Simulation summary

According to transition-state theory on optB88-vdW//r²SCAN+rVV10, the reaction MoO2Cl2 → MoO2Cl* + Cl* at a full inhibitor layer of 1,2,4-triazole (bound by triazole → C2H3N3*; 2.6 per nm²), less one molecule per cell, on bare Mo(110) slab (supercell area 1.54 nm², p_gas = 10 Pa) (remark: not checked against measurements; an upper limit; with estimated vibrations) has a log10 of the reactive uptake coefficient at 400 °C of 0.0. At the a mean-field microkinetic model on r²SCAN+rVV10//rev-vdW-DF2 (worse than guessing on published processes) level, thermal ALD of Al3Ta on Al-terminated Al3Ta(110) using Ta((CH3)3CN)(N(CH3)2)3 followed by AlH(CH3)2 (doses: 10 Pa for 2 s then 100 Pa for 10 s, with 5 s purges) (remark: this model missed its lab check; growth from the precursor alone may be false; the model has no sink for the precursor's carbon, so any that stays limits growth; some by-products' volatility is assumed; no growth of Al3Ta, with solid AlN favoured; that may be false, as this functional puts deposition too far uphill) shows a net Al GPC at 100 °C of 0.00 atoms/nm² and a net Ta GPC at 100 °C of 0.00 atoms/nm². According to LDA, wurtzite AlN with In on 33.3% of the cation sites ((0001) film at -2% biaxial strain, one quasi-random Al32In16N48 cell) (remark: not checked against measurements) has a lattice constant a of 3.155 Å and a c lattice parameter of 5.262 Å. At the r²SCAN+rVV10 level, initially clean Ir(111) after adsorption of 1.3 I atoms per nm² (lateral cell area of 0.76 nm²) (remark: from a provisional projection) shows a mean ICOHP in the starting surface of the iridium–iridium back bonds that remain intact, surface Ir subsequently bonded to 1 added I of -1.53 eV and an average back-bond ICOHP to Ir after surface modification (unbroken bonds, surface Ir with 1 added I) of -1.44 eV. At the optB88-vdW//rev-vdW-DF2 level, the reaction CHCHCHCHC* → CHCHCCHC* + H* on Co(0001) (remark: not checked against measurements) shows a reaction energy E_rxn, non-interacting separate adsorbates of 0.15 eV. According to HSE06 ΔSCF, an Al atom (bonded to 5 O at 1.87 to 1.97 Å; 4.5 Å into the amorphous Al2O3 from the interface) in a stack of Al2O3 on In0.5Ga0.5As(001) (cation-term.) (remark: atoms' shifts narrowly missed their lab check; one small model of the interface; the alloy is an ordered stand-in; the frozen core made Al's shifts 12% off in test molecules) has an Al 2p XPS peak shift towards higher binding energy from the average position inside the amorphous Al2O3 of 0.28 eV. At the r²SCAN level, H in an interstitial position neighboring the O vacancy in Ga1 In1 O4 Zn1 (P2/m, No. 10) (cation-ordered structure, O site coordinated by 1 Ga + 3 In, average distance 2.15 Å, total magnetic moment 0 μB for q = +3 and 1 μB for q = +2, metastable configuration for q = +2) (remark: one charge is never the lowest (negative U); the pair isn't bound at some charges; such barriers missed their lab check, and real ones can be far lower) shows a classical h⁺ capture barrier (CCD curve crossing, q_initial = +2) of 0.16 eV. At the PBE0-D3(BJ)//ωB97X-D3(BJ) level, the gas-phase ion-pair formation e⁻ + styrene → C8H7⁺ (SMILES [CH]=Cc1ccccc1) (rearranged) + H⁻ + e⁻ (remark: not checked against measurements) shows a thermochemical onset at 0 K of 10.35 eV. At the RPBE level, a 2-atom Cu cluster on TiN(111), with a full layer of O in the places of the next N, and H on one O in three (lowest-energy isomer identified, without surface reaction) (remark: the same calculation in r2SCAN+rVV10 missed its lab check; an idealized termination) shows a formation energy per atom relative to the bulk metal of 1.66 eV and an E_bind per atom, free-atom reference (positive = stable) of 1.38 eV. At the rev-vdW-DF2//r²SCAN+rVV10 level, the reaction Al(hfac)3* → Al vacancy + Al(hfac)3(g) at a top Al atom (originally bonded to 5 F) on amorphous AlF3 (1.39 nm² cell) (remark: not checked against measurements; a state may be metastable; crowded by its periodic images; one site of one small amorphous model) shows a desorption energy of the etching product of 2.13 eV. According to ωB97X-D3(BJ), the first-order saddle point on the gas-phase protolysis pathway from WF6 + HI to WF5I + HF (via the spin-singlet route) has an incipient H–F bond distance of 1.30 Å and a forming-bond H-F Mayer BO of 0.27. At the HSE06 level, P on Si's site next to interstitial H in beta-Si3N4 (P63/m) (charge +1, spin 1/2, about C1 symmetry, nucleus: N with 3 Si at 1.73 to 1.75 Å, 2.75 Å from the atom with the most spin) (remark: this charge is never the stable one) shows an isotropic hyperfine parameter A_iso of ¹⁴N of 0.77 MHz, a ¹⁴N dipolar HFCC A_dip (A∥ = A_iso + 2A_dip) of 0.83 MHz, an e²Qq/h (¹⁴N) of -2.37 MHz, an electric field gradient asymmetry parameter of 0.09, a Voronoi spin population of the atom of 0.011 electrons and a PAW-sphere p spin population of the atom of 0.008 electrons. According to B2GP-PLYP-D3(BJ)//ωB97X-D3(BJ), the capture of a free electron by vapor-phase InCl2(OH) with dissociation to InCl2⁻ + OH (remark: not checked against measurements) has a thermochemical onset at 0 K of 0.09 eV. At the DD-PBE0 on HSE06 geometries level, an Y-on-In substitution in bixbyite In2O3 (charge +1, spin 1/2, on the In site with 6 O at a mean 2.19 Å, about C2 symmetry, nucleus: In with 6 O at 2.12 to 2.26 Å, 2.26 Å from the atom with the most spin, mean of 2 alike) (remark: the isotropic part lacks core polarization) shows an isotropic hyperfine coupling constant a_iso for ¹¹⁵In of -50.3 MHz and an anisotropic ¹¹⁵In hyperfine interaction constant b (A∥ = a + 2b) of -1.20 MHz. At the PBE0-D3(BJ)//ωB97X-D3(BJ) level, the precursor complex in the gas-phase ligand metathesis of Ir(CH2CHCH2)(CO)3 with AlH3 giving IrH(CO)3 and AlH2(CH2CHCH2) (spin singlet) (remark: not checked against measurements) shows an enthalpy relative to the separated reactants at 298 K of -65.7 kJ/mol. At the GGA-PBEsol level, antipolar o-ZrO2 (Pbca) with 6.25% Ba cation substitution compensated by 3.12% vacancies on the O sublattice (cell and ions relaxed to zero stress, single Zr30Ba2O62 SQS cell) (remark: not checked against measurements) shows a relative energy (polar Pca2_1 phase = 0) of -18.7 meV per formula unit.